{"compound": "Si substituting for Mo at the coincidence interface of tetragonal MoSi2(110) with Si-terminated 3C-SiC(111)", "system": "Γ = 1/0.71 nm⁻² (antisite atoms), 4:9 surface-cell registry, azimuthal rotation 0.1°, SiC strained -2% and -2.3%", "method": "RPBE", "remark": "not checked against measurements; an idealized interface, with no sites tried inside the SiC", "impurity segregation energy at the most favourable site with respect to a substitutional lattice site in bulk MoSi2 (negative = exothermic) [eV]": -3.02}